{"formula": "triclinic C22H18Cl2N2Pd", "sg": "P-1", "xc": "r2SCAN with spin–orbit coupling", "spin-splitting energy ΔE (VB) [meV]": 0.00, "k-linear spin-splitting coefficient of the valence band [eV Å]": 0.00, "spin-splitting energy ΔE (CB) [meV]": 0.00, "spin-splitting strength α in the conduction band [eV Å]": 0.00}
{"formula": "orthorhombic PaOCl2", "sg": "Pbam", "xc": "r2SCAN", "nearest-neighbour bond length d(Pa–O) [Å]": 2.19, "nearest-neighbour bond length d(Pa–Cl) [Å]": 2.76, "nearest-neighbour bond length d(O–Cl) [Å]": 2.87}
{"formula": "Ag2B2SeS3", "sg": "C2", "xc": "r2SCAN", "elastic modulus c44 [GPa]": 25.9, "elastic modulus c55 [GPa]": 25.9, "elastic modulus c66 [GPa]": 32.0, "elastic modulus c15 [GPa]": -10.6, "elastic modulus c25 [GPa]": 2.2, "elastic modulus c35 [GPa]": -3.4}
{"formula": "double perovskite Sm2CoMnO6", "xc": "r2SCAN+U", "shear modulus μ [GPa]": 80.9, "Young's modulus [GPa]": 212, "Poisson ratio": 0.31, "ρ_calc [g/cc]": 7.46, "hydrostatic bulk modulus [GPa]": 183, "universal elastic anisotropy index": 0.24}